Calculated properties

Task: estimate the DFT (r2SCAN) result for a Ga atom (neighbours O at 1.82, 1.84, 1.85 and 1.88 Å; nearest metal Ga at 3.05 Å; 4.55 Å from the defect) at an O vacancy (charge +1; the missing O was bonded to 2 Ga and 1 Zn; nearest metals Ga at 1.5 Å, Zn at 2.3 Å, Ga at 2.4 Å, Ga at 3.0 Å and Zn at 3.5 Å) in amorphous Ga-Zn oxide (Ga:Zn = 5:1) (remark: a learned potential made the glass; this form is never the stable one in HSE06).
Answer: net s spin on the atom (in its PAW sphere) 0.003 electrons, net p spin on the atom (in its PAW sphere) 0.004 electrons and net d spin on the atom (in its PAW sphere) 0.001 electrons

Q: What does transition-state theory on PBE0-D3(BJ) give for the gas-phase reaction Sn(tBu)(NMe2)3 + NH3 → Sn(NH2)(NMe2)3 + isobutane (remark: not checked against measurements; the barrier from the reactants' complex may be much higher)?
A: The log10 of the rate per molecule in s⁻¹ under 100 Pa of the co-reactant (200 °C) is -17.8, the log10 of the rate per molecule in s⁻¹ under 100 Pa of the co-reactant (300 °C) is -14.2 and the log10 of the rate per molecule in s⁻¹ under 100 Pa of the co-reactant (400 °C) is -11.7.

Task: estimate the a collision-limit estimate on PBE0-D3(BJ) result for the gas-phase reaction ZrCp(OiPr)3 → ZrCp(OiPr)2 + OiPr (remark: not checked against measurements).
Answer: log10 of an upper bound on the high-pressure rate constant in s⁻¹ (200 °C) -27.8, log10 of an upper bound on the high-pressure rate constant in s⁻¹ (300 °C) -19.4 and log10 of an upper bound on the high-pressure rate constant in s⁻¹ (400 °C) -13.5

Q: What does r2SCAN+rVV10 give for one ruthenium atom on an unsupported 1T-phase PtSe₂ monolayer with one selenium vacancy on the upper side (where it lands from below)?
A: The Bader charge of Ru is 0.42 e and the shortest Ru-Se distance is 2.50 Å.

Task: estimate the harmonic transition-state theory on rev-vdW-DF2 result for the reaction HCOOH* → HCO* + OH* on Ru(10-11) (remark: this method missed its lab check on barriers).
Answer: log10 of the forward rate constant in s⁻¹ (200 °C) 11.3, log10 of the forward rate constant in s⁻¹ (300 °C) 11.7, log10 of the forward rate constant in s⁻¹ (400 °C) 12.0, log10 of the backward rate constant in s⁻¹ (300 °C, per site at unit coverages) 0.8 and log10 of the reaction probability per collision from the gas (300 °C) 0.0

Task: estimate the PBE0-D3(BJ) result for the gas-phase reaction SiMe2(NH2)2 → SiMe2(NH2) + NH2.
Answer: Si-N distance to the leaving ligand in the reactant 1.721 Å, total Wiberg-Mayer bond order to the leaving ligand 0.87, relaxed force constant of the bond that breaks 386 N/m, Bader charge on the leaving ligand in the reactant -0.79 e and electronic dissociation energy to unrelaxed fragments 467 kJ/mol

Q: What does rev-vdW-DF2 give for the splitting of adsorbed CH₃I into adsorbed CH₃ and one iodine adatom on the silicon-terminated (10-11) plane of hexagonal MoSi₂ (remark: not checked against measurements; the surface itself rearranges)?
A: The reaction energy (each species adsorbed separately) is -1.73 eV.

Q: What does hybrid DFT (HSE06) give for interstitial H in amorphous In-Zn-O with an In/Zn atomic ratio of 5/1 (174-atom sample no. 7, Fermi level at the conduction band minimum, against ½H2) (remark: a learned potential made the glass; the activation energy is too high, to judge by measurements)?
A: The lowest formation energy plus long-range migration barrier (charge +1) is -0.26 eV.